Simulation summary

Ca2Ir3Si in R-3m by PBEsol → electronic DOS in a window of about ±0.2 eV centered on the Fermi energy 0.619 states/eV per atom
CrMn$_3$Ni$_2$ in Amm2, at p = 12 GPa by LDA → electronic DOS in a window of about ±0.2 eV centered on the Fermi energy 1.239 states/eV per atom
Mo$_6$AlSi in P4/mmm, with the lattice vectors of Fe$_6$AlSi by HSE06 (remark: doubtful: it relaxed to a cell whose proportions differ from the given one's by over 8%) → electronic DOS in a window of about ±0.2 eV centered on the Fermi energy 0.564 states/eV per atom
Mn$_2$CoMg in F$\bar{4}$3m by r²SCAN (remark: not the ground state) → electronic DOS in a window of about ±0.2 eV centered on the Fermi energy 1.094 states/eV per atom, avg. Fermi velocity v$_F$ 2.341 10⁵ m/s, spin polarization ratio near the Fermi energy -65.93 %, maximum site-projected spin moment 3.646 μ_B
La2NiCd4Ge2 in I4/mmm, on the lattice of La2NiAl4Ge2 by PBEsol → electronic DOS in a window of about ±0.2 eV centered on the Fermi energy 0.456 states/eV per atom
NiS2 in Pnnm by LDA → electronic DOS in a window of about ±0.2 eV centered on the Fermi energy 0.752 states/eV per atom
LuNi$_3$Si$_2$ in P6/mmm by r²SCAN → electronic DOS in a window of about ±0.2 eV centered on the Fermi energy 0.610 states/eV per atom
TaSe$_2$ in R$\bar{3}$m, +1.6% [1$\bar{1}$00] uniaxial strain by r2SCAN+D3(BJ) → electronic DOS in a window of about ±0.2 eV centered on the Fermi energy 0.555 states/eV per atom, avg. Fermi velocity v$_F$ 4.895 10⁵ m/s, strain energy E$_s$ 2.233 meV atom⁻¹, uniaxial stress (+ tensile, − compressive) 1.936 GPa
YPd$_4$Cu$_2$Si in R$\bar{3}$m by WC → electronic DOS in a window of about ±0.2 eV centered on the Fermi energy 0.471 states/eV per atom
Sn6SiGe3 in Imm2, at 0.5 GPa by r2SCAN+SOC → electronic DOS in a window of about ±0.2 eV centered on the Fermi energy 0.066 states/eV per atom
Sc$_4$Te$_3$Se in Cmmm, -1.2% [100] uniaxial strain by SCAN → electronic DOS in a window of about ±0.2 eV centered on the Fermi energy 0.607 states/eV per atom
ZrCoGe$_2$ in P4/nmm by r²SCAN → electronic DOS in a window of about ±0.2 eV centered on the Fermi energy 0.444 states/eV per atom, modulus of rigidity (Hill average) 87.22 GPa, E$_{VRH}$ 216.1 GPa, C$_{11}$ 243.8 GPa, C$_{12}$ 90.05 GPa, C$_{13}$ 97.51 GPa
PtAl$_2$ in I4/mmm by r²SCAN → electronic DOS in a window of about ±0.2 eV centered on the Fermi energy 0.223 states/eV per atom, avg. Fermi velocity v$_F$ 9.888 10⁵ m/s
BaLaTi$_2$N$_5$ in P4/mmm by SCAN → electronic DOS in a window of about ±0.2 eV centered on the Fermi energy 0.592 states/eV per atom
LuCuP$_2$ in P4/nmm by HISS → electronic DOS in a window of about ±0.2 eV centered on the Fermi energy 0.161 states/eV per atom
Pd$_4$Ag$_2$MgZn in P4/mmm by PBEsol → electronic DOS in a window of about ±0.2 eV centered on the Fermi energy 0.274 states/eV per atom